Calculated properties

## 4H-SiC, P63mc symmetry prior to optimization
r2SCAN meta-GGA results
remark: doubtful: it includes the strain energy of another functional's geometry
ΔE (vs. P3m1 phase): -0.57 meV per atom

## CdSnO$_{3}$ [Cm]
DFT (PBE) results
cell volume per atom: 15 Å³/atom

## SnSi$_{2}$Ge$_{3}$ [I$\bar{4}$m2]
PBE0 results
theoretical E$_{g}$: 1.5 eV

## CaMg$_{14}$Ta [P$\bar{6}$m2]
PET-OMAD-S (machine-learned potential) results
polycrystalline shear modulus in the Voigt-Reuss-Hill approximation: 19.96 GPa
Young's modulus E in the Hill approximation: 51.17 GPa
C$_{11}$: 67.42 GPa
C$_{12}$: 36.03 GPa
C$_{13}$: 15.89 GPa
C$_{33}$: 81.56 GPa